DFT results

amorphous Al50La23Si16Sc11 oxide / HSE06 (remark: a learned potential made the glass) / calculated band gap including tail states 5.57 eV
a-Si₀.₆₄Al₀.₂₁Y₀.₁₅O₁.₈₂ / HSE06 (remark: a learned potential made the glass) / calculated band gap including tail states 5.64 eV
amorphous La39Si39Ta22 oxynitride with 23% N / HSE06 (remark: a learned potential made the glass) / calculated band gap including tail states 3.85 eV
a-Si₀.₆₆Ta₀.₂₇Ti₀.₀₇O₂.₁₃₅ / HSE06 (remark: a learned potential made the glass) / calculated band gap including tail states 5.14 eV
a-SiYScOxNy (Si:Y:Sc = 72:17:11, O:N = 70:30) / HSE06 (remark: a learned potential made the glass) / calculated band gap including tail states 4.54 eV